Q: What does LDA give for RhV (space group Cmmm, orthorhombic) (+1.6% uniaxial strain along [001]) (remark: without LO-TO splitting)?
A: The maximum zone-center phonon frequency (no LO-TO splitting) is 320 1/cm.

Task: estimate the DD-r²SCANH+SOC result for AuKNaP (space group Ama2, orthorhombic).
Answer: theoretical energy band gap 1.5 eV

Task: estimate the HSE06 result for Ni3S (space group Cmcm, orthorhombic) (remark: doubtful: it relaxed to a cell whose proportions differ from the given one's by over 8%).
Answer: atomic volume 12 Å^3/atom

Task: estimate the PET-MAD-S 1.6 (machine-learned potential) result for AlAuBaGa2 (space group I-4m2, tetragonal).
Answer: lowest optical phonon frequency at Γ (imaginary shown as negative) 34.74 1/cm

Q: What does PBEsol give for Si5Sn (space group Imm2, orthorhombic) (-4.5% uniaxial strain along [001])?
A: The strain energy is 13.71 meV per atom and the uniaxial stress (+ tensile, − compressive) is -4.125 GPa.

Task: estimate the mBEEF result for CrFe4Pd (space group F-43m).
Answer: atomic volume 13 Å^3/atom

Task: estimate the WC result for D0a Cu3Ti (-3% uniaxial strain along [010]).
Answer: density of electronic states g(E) within roughly 0.2 eV on either side of the Fermi level 0.675 states/eV per atom

Task: estimate the r2SCAN result for GaZnZr2 (space group P4/mmm, tetragonal) (on the lattice of Zr2ZnAl).
Answer: mean nearest-neighbour distance 2.951 Å and ⟨d⟩ from the Ga site to its 12 NNs 2.982 Å

Task: estimate the PBEsol result for GaGe2In2S6Sc (space group C2, monoclinic) (remark: without LO-TO splitting).
Answer: maximum zone-center phonon frequency (no LO-TO splitting) 273 1/cm

Q: What does LDA give for Li2NaSe9 (space group Imm2, orthorhombic)?
A: The density of electronic states g(E) within roughly 0.4 eV on either side of the Fermi level is 0.274 states/eV per atom.

Task: estimate the PET-MAD-S 1.6 (machine-learned potential) result for TlSe-type InGaTe2 (space group I4/mcm) (-1% biaxial strain in the (110) plane) (remark: without LO-TO splitting).
Answer: maximum zone-center phonon frequency (no LO-TO splitting) 231 1/cm

Q: What does r2SCAN give for Se3W (space group Im-3, cubic) (-2% biaxial strain in the (001) plane)?
A: The theoretical energy band gap is 0.0 eV.

Q: What does vdW-DF2 give for InSc3Zn2 (space group P4/mmm, tetragonal) (remark: doubtful: it includes the strain energy of another functional's geometry)?
A: The heat of formation is -0.3 eV/atom.

Q: What does PBEsol give for Cd3HgSn4S4 (space group Cm) (+2% uniaxial strain along [001], other dimensions held)?
A: The mean nearest-neighbour distance is 2.682 Å, the distance from cadmium to the closest atom in its first coordination shell is 2.733 Å and the longest Cd bond length in the first coordination shell is 3.493 Å.

Q: What does LDA give for cubic perovskite BaMoO3 (space group Pm-3m) (-3% uniaxial strain along [111], other dimensions held)?
A: The density of electronic states g(E) within roughly 0.2 eV on either side of the Fermi level is 0.363 states/eV per atom.

Task: estimate the r2SCAN result for FeNbTi2V2 (space group C2/m, monoclinic) (-3% biaxial strain in the (100) plane) (remark: doubtful: the average over energy may be far from the value at the Fermi level itself, and can even change the other way).
Answer: density of electronic states g(E) within roughly 0.2 eV on either side of the Fermi level 0.824 states/eV per atom